At the PBEsol level, grain-boundary diffusion of Au along the Σ11 (113)[11̄0] symmetric tilt boundary of fcc Cu (remark: the same calculation in r2SCAN missed its lab check) shows a segregation energy referenced to the solute's lowest-energy site in bulk Cu (negative values favor segregation) of -0.25 eV.